compound, system, theory, remark, result
MgCl2(10-14) surface, "reaction Mg(NMe2)* + Cl* + HNMe2(g) → Mg(NMe2)2* + HCl(g) at a top Mg atom (originally bonded to 5 Cl), 1.56 nm² cell", rev-vdW-DF2//r2SCAN+rVV10, not checked against measurements, energy change on ligand uptake 1.21 eV
monoclinic gallium sesquioxide, "Te substitutional on O, on the O site with 4 Ga neighbours at a mean 2.01 Å, net spin 0 μB at charge +6 and 1 μB at charge +5, in a metastable form at charge +5", HISS, it has rearranged away from the named sites; the same atoms are lower as another defect; one charge is never the lowest (negative U); an unsure charge correction; such values missed their lab check, optical ionization energy (vertical) for electron detrapping from charge +5 4.98 eV